Formula  Space group  Case  Functional  Remark  Result
α-cristobalite SiO$_2$(101) surface with 4.9 Si-H groups per nm²  -  reaction Si-H* + MoOCl4 → Si-Cl* + MoHOCl3, cell footprint 1.63 nm²  rev-vdW-DF2//r2SCAN+rVV10  not checked against measurements  reaction energy to the adsorbed products, relative to the separated reactants -0.52 eV; overall reaction energy, separated reactants to separated products -0.24 eV; desorption energy of the gaseous by-product 0.27 eV
diamond cubic Si  Fd-3m  Mg on Si's site, net spin 3 μB at charge +1 and 2 μB at charge 0  DD-r2SCAN  the spin is unsure  generalized coordinate change ΔQ, charge states +1/0 1.25 amu^½ Å; largest shift in atomic position between the relaxed +1 and 0 charge states 0.11 Å
orthorhombic (Pca2_1) Hf$_{0.5}$Zr$_{0.5}$O$_2$(001) ferroelectric capacitor with C-terminated TiC(111) electrodes at zero bias  -  8 cation planes thick, ordered alloy, rock-salt TiC strained to fit the film, single domain, polarization counted from cubic fluorite  RPBE on r2SCAN+rVV10 geometries  not checked against measurements; an electrode reconstructed; an interface reacted  out-of-plane electric field in the film (negative when opposite to the polarization) 1.2 MV/cm
P–Te pair (neutral atoms, isolated)  -  lowest-energy electronic solution found, head-on encounter, energy as E$_{CM}$  scalar-relativistic CCSD(T)  not checked against measurements  distance of closest approach at 1 eV 1.813 Å; distance of closest approach at 3 eV 1.740 Å; distance of closest approach at 10 eV 1.590 Å; distance of closest approach at 30 eV 1.377 Å; distance of closest approach at 100 eV 1.076 Å; distance of closest approach at 300 eV 0.814 Å
SiH(OH)-Si + HO$_2$⁻ reaction (aqueous Si-Si oxidation, Si(100) modeled as an edge of the H-terminated Si10 cage)  -  stepwise oxidative pathway, 1 M etchant, 3 added explicit waters  ωB97M-V/C-PCM//B3LYP-D4  this method missed its lab check  free energy of activation ΔG$_{act}$ (25 °C, max. rise from reactants or any prior minimum) 36.3 kJ mol⁻¹; log10 of the Eyring rate constant per bond (s⁻¹) at 25 °C and 1 M etchant 6.4
reaction Rh(Me-amd)* → Rh(CH3NC(CH3)NCH2)* + H* on Rh(111)  -  Me-amd: N,N'-dimethylacetamidinate  harmonic transition-state theory on r2SCAN+rVV10//rev-vdW-DF2  the same calculation in rev-vdW-DF2 missed its lab check on barriers; the slab's lower magnetic state isn't used  log10 of the forward rate constant in s⁻¹ at 200 °C 9.1; log10 of the forward rate constant in s⁻¹ at 300 °C 9.7; log10 of the forward rate constant in s⁻¹ at 400 °C 10.1; 300 °C reverse rate constant per site at unit coverages, log10(k/s⁻¹) 5.2
amorphous form of InGaZnO$_4$  -  Zn atom (bonded to 4 O; 2.48 Å from the defect) at interstitial H (charge +1; as a hydroxyl; nearest metals Zn at 2.4 Å, Zn at 2.5 Å, Zn at 2.5 Å, In at 2.7 Å and Ga at 2.9 Å)  DFT (r2SCAN)  such values missed their lab check; a learned potential made the glass  ⁶⁷Zn quadrupole coupling C_Q (eQV_zz/h) -25.7 MHz; η$_Q$ 0.34
amorphous oxide with a metal composition of In:Ga:Zn = 5:1:6  -  Zn atom (bonded to 3 O and 1 H; to 4 O without the defect; 1.68 Å from the defect) at an O vacancy holding two H (charge +2; as one H on metal and a hydroxyl; the missing O was bonded to 1 In, 1 Ga and 1 Zn; nearest metals Zn at 1.7 Å, Ga at 2.0 Å, In at 2.8 Å, Zn at 3.3 Å and Zn at 3.3 Å)  DFT (r2SCAN)  not checked against measurements; a learned potential made the glass; without the cell's charged background, about 0.2 eV higher per unit of positive charge; with the core hole its sign may differ  Zn 1s BE shift (initial state only) vs. mean Zn BE of the defect-free film 0.97 eV; Zn 1s binding energy shift in the initial-state approximation, relative to the same atom without the defect 1.01 eV